Calculated properties

* GeNO2 (Pm), As substituting for Ge (site 2 of 2), 1 in 8: r²SCAN+D3(BJ) (remark: doubtful: the cell isn't fully relaxed) net spin magnetisation per cell 1 Bohr magnetons, largest single-site spin moment (m_max) 0.174 Bohr magnetons
* CsNaSe (P4/nmm), neutral Na vacancy, 24-atom cell: DFT-PBEsol (remark: doubtful: the moment doesn't fit the electron count, so bands are partly filled on this k-mesh) net spin magnetisation per cell 0.801 Bohr magnetons, largest single-site spin moment (m_max) 0.126 Bohr magnetons
* HgCa2Br6 (C2/m, No. 12), neutral Ca vacancy, 27-atom cell: r²SCAN+D3(BJ) net spin magnetisation per cell 2 Bohr magnetons, largest single-site spin moment (m_max) 0.404 Bohr magnetons
* TaRb2SCl5 (I4mm, No. 107), neutral Cl vacancy (5-fold site), 36-atom cell: r²SCAN+rVV10 (remark: doubtful) net spin magnetisation per cell 0.500 Bohr magnetons, largest single-site spin moment (m_max) 0.369 Bohr magnetons
* TaScO4 (Pmn21, No. 31), P atom occupying an O lattice site (site 2 of 4), 1 in 16: rev-vdW-DF2 net spin magnetisation per cell 1 Bohr magnetons, largest single-site spin moment (m_max) 0.336 Bohr magnetons
* MnBr2 (P63mc, No. 186), neutral Br vacancy (site 2 of 2), 24-atom cell: r²SCAN+rVV10 net spin magnetisation per cell 39 Bohr magnetons, largest single-site spin moment (m_max) 4.518 Bohr magnetons
* Hg3SeTe2 (P3m1), neutral Hg-on-Se antisite (site 2 of 2), 36-atom cell: r²SCAN+D3(BJ)-ATM (remark: doubtful) net spin magnetisation per cell 0.000 Bohr magnetons
* SnCd2O4 (Pbam, No. 55), vanadium atom occupying a Sn lattice site, 1 in 4: DFT-PBEsol net spin magnetisation per cell 0.938 Bohr magnetons, largest single-site spin moment (m_max) 0.759 Bohr magnetons
* Co3YO6 (C2/m, No. 12), Cd atom occupying a Co lattice site (site 1 of 2), 1 in 9: r²SCAN+rVV10 net spin magnetisation per cell 7 Bohr magnetons, largest single-site spin moment (m_max) 2.762 Bohr magnetons
* Zr3Ba2O8 (C2/m, No. 12), neutral interstitial Li, 26-atom cell: AM05 (remark: doubtful) net spin magnetisation per cell 0.012 Bohr magnetons, largest single-site spin moment (m_max) 0.002 Bohr magnetons
* CaH2O2 (P-3m1, No. 164), neutral Ca vacancy, 45-atom cell: SCAN net spin magnetisation per cell 2 Bohr magnetons, largest single-site spin moment (m_max) 0.209 Bohr magnetons
* Ni3Se4O10Cl2 (C2/m), Ga substituting for Se, 1 in 8: DFT (r2SCAN) (remark: not the ground state) net spin magnetisation per cell 11 Bohr magnetons, largest single-site spin moment (m_max) 1.661 Bohr magnetons